Computed values

With PBE0-D3(BJ)//ωB97X-D3(BJ), we obtain for the gas-phase dissociative ionization e⁻ + Cu(NMe2)2 → Cu(NMe2)⁺ + NMe2 + 2 e⁻ (remark: not checked against measurements; a structure keeps a stray imaginary mode) a thermochemical threshold energy at 0 K of 9.31 eV. Calculations on electron-impact cracking of SO₂F₂ gas to SO₂F⁺ + F + 2e⁻ with PBE0-D3(BJ)//ωB97X-D3(BJ) (remark: not checked against measurements) yield a thermochemical threshold energy at 0 K of 15.11 eV. Calculations on the gas-phase dissociative electron attachment e⁻ + HfCl3(OSiMe3) → HfCl2(OSiMe3) + Cl⁻ with PBE0-D3(BJ)//ωB97X-D3(BJ) (remark: not checked against measurements) yield a thermochemical threshold energy at 0 K of 1.75 eV. Calculations on the gas-phase dissociative ionization e⁻ + ZnMe2(PH3) → ZnMe(PH3) + CH3⁺ + 2 e⁻ with CCSD(T)//ωB97X-D3(BJ) (remark: not checked against measurements) yield a thermochemical threshold energy at 0 K of 13.05 eV. Calculations on gas-phase negative ion formation via e⁻ + TiOI₂ → TiI₂ + O⁻ with B2GP-PLYP-D3(BJ)//ωB97X-D3(BJ) (remark: not checked against measurements) yield a thermochemical threshold energy at 0 K of 5.48 eV. With B2GP-PLYP-D3(BJ)//ωB97X-D3(BJ), we obtain for the gas-phase dissociative ionization e⁻ + SiMe(vinyl) → SiMe⁺ + C2H3 + 2 e⁻ (remark: not checked against measurements) a thermochemical threshold energy at 0 K of 10.58 eV. Calculations on the gas-phase ion-pair formation e⁻ + FeBr(CO)4 → FeBr(CO)3⁻ + CO⁺ + e⁻ with ωB97M-V//ωB97X-D3(BJ) (remark: not checked against measurements; the double hybrid and the other functionals disagree) yield a thermochemical threshold energy at 0 K of 12.58 eV. Calculations on the gas-phase dissociative ionization e⁻ + InCl3(thf) → InCl3⁺ + THF + 2 e⁻ (thf: tetrahydrofuran) with PBE0-D3(BJ)//ωB97X-D3(BJ) (remark: not checked against measurements) yield a thermochemical threshold energy at 0 K of 11.93 eV. With r2SCAN-D4//ωB97X-D3(BJ), we obtain for the gas-phase dissociative electron attachment e⁻ + AlMe2(OEt) → AlMe(OEt) + CH3⁻ (remark: not checked against measurements) a thermochemical threshold energy at 0 K of 3.37 eV. Calculations on electron-impact cracking of Al(SiH₃)Cl gas to Al(SiH₃)⁺ + Cl + 2e⁻ with r2SCAN-D4//ωB97X-D3(BJ) (remark: not checked against measurements) yield a thermochemical threshold energy at 0 K of 11.36 eV. Calculations on the gas-phase dissociative ionization e⁻ + InCl3(thf) → InCl3 + THF⁺ + 2 e⁻ (thf: tetrahydrofuran) with ωB97M-V//ωB97X-D3(BJ) (remark: not checked against measurements) yield a thermochemical threshold energy at 0 K of 10.41 eV. With r2SCAN-D4//ωB97X-D3(BJ), we obtain for electron-attachment-induced CO loss from gas-phase YCl₃(CO) giving YCl₃⁻ (remark: not checked against measurements) a thermochemical threshold energy at 0 K of -0.95 eV. With ωB97M-V//ωB97X-D3(BJ), we obtain for the gas-phase dissociative electron attachment e⁻ + TaFCl2 → TaFCl + Cl⁻ (remark: not checked against measurements; a ground state's spin is unsure; spin-contaminated) a thermochemical threshold energy at 0 K of 1.44 eV. Calculations on the gas-phase dissociative electron attachment e⁻ + Ti(NH2)2(NMe2) → Ti(NH2)(NMe2)⁻ + NH2 with CCSD(T)//ωB97X-D3(BJ) (remark: not checked against measurements; spin-contaminated) yield a thermochemical threshold energy at 0 K of 3.79 eV. Calculations on the gas-phase dissociative electron attachment e⁻ + Si(vinyl)2 → Si(vinyl)⁻ + C2H3 with ωB97M-V//ωB97X-D3(BJ) (remark: not checked against measurements) yield a thermochemical threshold energy at 0 K of 2.70 eV. Calculations on the gas-phase dissociative ionization e⁻ + SiH(NMe2) → Si(NMe2)⁺ + H + 2 e⁻ with PBE0-D3(BJ)//ωB97X-D3(BJ) (remark: not checked against measurements) yield a thermochemical threshold energy at 0 K of 9.58 eV. With r2SCAN-D4//ωB97X-D3(BJ), we obtain for the electron-induced dipolar dissociation of gaseous NiHF into H⁻ and NiF⁺ (remark: not checked against measurements) a thermochemical threshold energy at 0 K of 11.44 eV. With ωB97M-V//ωB97X-D3(BJ), we obtain for the gas-phase dissociative ionization e⁻ + HfCl2(OiPr) → HfCl(OiPr) + Cl⁺ + 2 e⁻ (remark: not checked against measurements; the spin-orbit correction may lower a closed shell slightly too much) a thermochemical threshold energy at 0 K of 18.01 eV. Calculations on the gas-phase dissociative ionization e⁻ + MnS → Mn⁺ + S + 2 e⁻ with B2GP-PLYP-D3(BJ)//ωB97X-D3(BJ) (remark: not checked against measurements) yield a thermochemical threshold energy at 0 K of 10.02 eV. With r2SCAN-D4//ωB97X-D3(BJ), we obtain for the gas-phase dissociative electron attachment e⁻ + V(OiPr)3 → V(OiPr)2⁻ + OiPr (remark: not checked against measurements) a thermochemical threshold energy at 0 K of 3.40 eV. With r2SCAN-D4//ωB97X-D3(BJ), we obtain for the gas-phase ion-pair formation e⁻ + Ni(CO)3(NCMe) → Ni(CO)3⁻ + MeCN⁺ + e⁻ (NCMe: acetonitrile) (remark: not checked against measurements; the double hybrid and the other functionals disagree) a thermochemical threshold energy at 0 K of 11.02 eV. With ωB97M-V//ωB97X-D3(BJ), we obtain for electron-impact ion-pair formation from gas-phase CF₃OCH₃ producing CF₃O⁻ and CH₃⁺ (parent molecule: methyl trifluoromethyl ether) (remark: not checked against measurements) a thermochemical threshold energy at 0 K of 9.40 eV. Calculations on the gas-phase dissociative ionization e⁻ + MoClBr2 → MoBr2⁺ + Cl + 2 e⁻ with r2SCAN-D4//ωB97X-D3(BJ) (remark: not checked against measurements) yield a thermochemical threshold energy at 0 K of 12.32 eV. With ωB97M-V//ωB97X-D3(BJ), we obtain for the gas-phase dissociative electron attachment e⁻ + FeBr2(CO)4 → FeBr(CO)4 + Br⁻ (remark: not checked against measurements) a thermochemical threshold energy at 0 K of -1.02 eV. With ωB97M-V//ωB97X-D3(BJ), we obtain for the gas-phase ion-pair formation e⁻ + Y(EtCp)3 → Y(EtCp)2⁺ (rearranged) + EtCp⁻ + e⁻ (remark: not checked against measurements) a thermochemical threshold energy at 0 K of 6.68 eV. With CCSD(T)//ωB97X-D3(BJ), we obtain for gas-phase negative ion formation via e⁻ + YO(OH) → Y(OH) + O⁻ (remark: not checked against measurements) a thermochemical threshold energy at 0 K of 4.57 eV. Calculations on the gas-phase dissociative electron attachment e⁻ + EtC≡CEt → CH3CH2CC⁻ + C2H5 (parent molecule: 3-hexyne) with PBE0-D3(BJ)//ωB97X-D3(BJ) (remark: not checked against measurements) yield a thermochemical threshold energy at 0 K of 2.57 eV. Calculations on the gas-phase dissociative electron attachment e⁻ + HMe-amd → Me-amd + H⁻ (parent molecule: N,N'-dimethylacetamidine) with r2SCAN-D4//ωB97X-D3(BJ) (remark: not checked against measurements) yield a thermochemical threshold energy at 0 K of 3.12 eV. Calculations on the gas-phase dissociative ionization e⁻ + ScMe2 → ScMe + CH3⁺ + 2 e⁻ with B2GP-PLYP-D3(BJ)//ωB97X-D3(BJ) (remark: not checked against measurements) yield a thermochemical threshold energy at 0 K of 12.33 eV. With r2SCAN-D4//ωB97X-D3(BJ), we obtain for the gas-phase dissociative electron attachment e⁻ + ZnMe(NEt2) → Zn(NEt2) + CH3⁻ (remark: not checked against measurements) a thermochemical threshold energy at 0 K of 3.19 eV. With CCSD(T)//ωB97X-D3(BJ), we obtain for the gas-phase ion-pair formation e⁻ + MoO(OMe)2 → MoO(OMe)⁻ + OCH3⁺ (rearranged) + e⁻ (remark: not checked against measurements; some of this molecule's thresholds have a large triples correction; a ground state's spin is unsure) a thermochemical threshold energy at 0 K of 10.12 eV. Calculations on electron-attachment-induced NCO loss from gas-phase SiF₂(NCO) giving SiF₂⁻ with B2GP-PLYP-D3(BJ)//ωB97X-D3(BJ) (remark: not checked against measurements) yield a thermochemical threshold energy at 0 K of 2.86 eV.